Computed values

We ran r²SCAN on r²SCAN+rVV10 geometries on the adsorbed product of the step O-H* + O-W(NtBu)2(NMe2)* → (O)2W(NtBu)2* + HNMe2 (earlier: W(NtBu)2(NMe2)2 binds at O-H and loses NMe2 as HNMe2) on amorphous SiO2 with 4.1 OH per nm² (coverage 0.69 per nm²) (remark: one small patch, and a learned potential made the glass; the surface is metastable, as it has a lower form; the product may have lower forms) and found that its change in the vacuum energy level from the adsorbate-free to the adsorbate-covered surface is -0.39 eV.

We ran ωB97M-V//r²SCAN+rVV10 on the reaction Ru(tmm)(CO)3 → Ru(tmm)(CO)2* + CO (Ru(tmm)(CO)3 = tricarbonyl(trimethylenemethane)ruthenium) at a full inhibitor layer of butanal (bound by butanal → C4H8O*; 0.9 per nm²) on amorphous Si3N4 with surface densities of 4.3 NH2 and 4.3 NH per nm² (1.16 nm² cell) (remark: not checked against measurements; its edge-sharing tetrahedra may be unusually reactive; one patch of a glass that a learned potential made; the slab has a lower form) and found that its E(adsorbed products) − E(separated reactants) is -0.31 eV and its E(separated products) − E(separated reactants) is 0.08 eV.

We ran HSE06 (partly with r²SCAN force constants) + T-matrix and Boltzmann transport on Mo_{Al} in zincblende AlP (F-43m) (charge +1, 2 unpaired electrons, no free-carrier scattering, 1e20 defects/cm³) (remark: the same calculation in r2SCAN missed its lab check on dopants that give free carriers; the defect's scattering is probably a little low; leaves out scattering by the defect's spin or reorientation) and found that its mean defect-induced phonon scattering rate at 1 THz is 0.31 ns⁻¹, its mean defect-induced phonon scattering rate at 1.5 THz is 2.2 ns⁻¹, its mean defect-induced phonon scattering rate at 2 THz is 13 ns⁻¹, its mean defect-induced phonon scattering rate at 3 THz is 210 ns⁻¹, its mean defect-induced phonon scattering rate at 4 THz is 87 ns⁻¹ and its mean defect-induced phonon scattering rate at 6 THz is 71 ns⁻¹.

We ran r²SCAN on the C_{O}–Zr_{Hf} pair in baddeleyite-type HfO2 (charge +3, at a 3-fold site of O, C1 symmetry, atom: the defect's C, with 2 O, 2 Hf and 1 Zr as neighbours) and found that its on-site force constant along the stiffest axis (all other atoms fixed) is 31.4 eV/Å², its middle eigenvalue of the on-site force-constant matrix with all other atoms held fixed is 26.8 eV/Å² and its lowest eigenvalue of the single-atom Hessian (all other atoms frozen) is 10.3 eV/Å².

We ran r²SCAN on an O atom (neighbours Zn at 2.02 Å (which has 4 O), In at 2.11 Å (4 O), In at 2.24 Å (6 O), In at 2.30 Å (6 O); 5.44 Å from the defect) at an O vacancy (charge +1; the missing O was bonded to 2 In, 1 Ga and 1 Zn; nearest metals In at 2.4 Å, In at 2.4 Å, Zn at 2.5 Å, Ga at 2.7 Å and Ga at 3.2 Å) in a-InGaZnO (In:Ga:Zn = 2:1:3) (remark: not checked against measurements; a learned potential made the glass; it may ionize in a larger cell; this form is never the stable one in HSE06) and found that its A_iso(¹⁷O) is -58.3 MHz, its ¹⁷O hyperfine coupling Axx (smallest-magnitude principal value) is -46.4 MHz, its principal ¹⁷O HFCC (middle in magnitude) is -46.4 MHz and its ¹⁷O hyperfine tensor eigenvalue of greatest magnitude is -82.0 MHz.

We ran r²SCAN+rVV10 on the reaction 2 As (top layer) → As2(g) + a dimer vacancy (desorption of a group V dimer) at the two atoms of one dimer (bare As and bare As) on clean Si(001)-2×1, strained by +3.0% in its plane, with its top layer of As (2.51 nm² cell) (remark: not checked against measurements; for the first to leave a perfect terrace) and found that its ΔE_rxn (separated products) is 6.16 eV.

When the reaction dmpd* → CH3C(CH)CHC(CH2)CH3* + H* on Ru(10-15) (dmpd: 2,4-dimethylpentadienyl) is calculated with optB88-vdW//rev-vdW-DF2 (remark: not checked against measurements), the energy of reaction with all species adsorbed separately is 0.52 eV.

We ran ωB97X-D3(BJ) on gaseous NHCl⁻ (singlet, anion of: chlorohydridonitrogen) and found that its zero-point energy is 0.323 eV.